La3B3N in P-1 by PBEsol → shear modulus 44 GPa, Young's modulus (Y) 110 GPa
NiPd3Si4 in P21/m, (001) surface, no spin by r²SCAN → work function Φ 4.7 eV
Hf2ON2 in C2/c by r²SCAN → total magnetic moment per atom 0.0 μB/atom
ZnAlPSe in R3m by HSE06 → calculated energy band gap 2.9 eV
WSi2O7 in P4212 by r²SCAN → Wulff-averaged surface energy 0.26 J m-2, fractional area of the dominant set of symmetry-equivalent faces on the Wulff polyhedron 58 %, flatness of the crystal's equilibrium form 2.76, elongation of the equilibrium crystal shape 1, particle sphericity from the Wulff construction 0.71, formation energy of a 5 nm nanoparticle -2.655 eV/atom
Ti2(OH)2C in R-3m by r2SCAN+D4 → density 3.96 g/cm3, E_hull (compound itself excluded from the hull) 259 meV/atom, total DOS at the Fermi energy 0.28 per eV per atom
KLaTa2O7 in Amm2 by a learned potential, on a structure that the potential relaxed and DFT didn't → V_MLIP (MLIP-relaxed geometry, not DFT-relaxed) 15.03 Å³/atom, energy of formation ΔEf from a machine-learned interatomic potential at the geometry optimized with that potential rather than DFT -3.236 eV/atom, energy relative to competing phases from a machine-learning potential, on a geometry optimized with the potential but not with DFT 45 meV/atom
rhenium ditelluride (ReTe2) in P-1 by r2SCAN+rVV10 → density 9.44 g/cm3, E_hull (compound itself excluded from the hull) 61 meV/atom, crystal binding energy relative to isolated atoms 4.35 eV/atom [experiment: ReTe2 (orthorhombic, Pbca): density = 9.712 g/cm³ (X-ray density)]